DFT results

With SevenNet-0 (machine-learned potential), we obtain for hexagonal RhCu (11-20) in P-6m2 (5.3 Å thick film) a γ_surf of 1.8 J/m2. With r2SCAN, we obtain for the (11-20) surface of CoFe in P-6m2 (7.5 Å film) (remark: doubtful: it includes the strain energy of another functional's geometry) a γ_surf of 1.7 J/m2. Calculations on rutile GeO2 (110) (15.7 Å thick film) with rigid-ion Morse (force field) yield a γ_surf of 1.9 J/m2. With PBEsol, we obtain for rhombohedral LiNbO3 (11-20) in R3c (7.8 Å thick film) (remark: doubtful: it includes the strain energy of another functional's geometry) a γ_surf of 1.2 J/m2. With PBEsol, we obtain for tetragonal PdPb2 (101) in I4/mcm (9.1 Å thick film) (remark: doubtful: it includes the strain energy of another functional's geometry) a γ_surf of 0.7 J/m2. Calculations on tetragonal ScAg2 (110) in I4/mmm (10.1 Å thick film) with PBE yield a γ_surf of 1.1 J/m2. Calculations on orthorhombic NbV2Si6 (001) in C222 (6.4 Å thick film) with PBE yield a γ_surf of 2.2 J/m2. With CHGNet 0.3.0 (machine-learned potential), we obtain for orthorhombic WTiO4 (100) in Cmmm (13.3 Å thick film) a γ_surf of 0.6 J/m2. With PBE, we obtain for half-Heusler NbRuSb (110) in F-43m (8.7 Å thick film) a γ_surf of 1.8 J/m2. Calculations on wurtzite ZnSe (10-10) in P63mc (3.5 Å thick film) with PBE (remark: doubtful: it includes the strain energy of another functional's geometry) yield a γ_surf of 0.3 J/m2. In the lab, ZnSe (F-43m) shows a surface energy of 0.6 J/m² ((110) face, fracture energy, fracture experiments). With PBEsol, we obtain for orthorhombic SiO2 (010) in Pna21 (14.2 Å thick film) (remark: doubtful: it includes the strain energy of another functional's geometry) a γ_surf of 2.0 J/m2. When SiO2 (phase not stated) is measured, the mean surface energy is 0.307 J/m² (silica). Calculations on cubic LiAg2Cd (110) in Fm-3m (7.0 Å thick film) with PBE+D3 (remark: doubtful: it includes the strain energy of another functional's geometry) yield a γ_surf of 1.2 J/m2.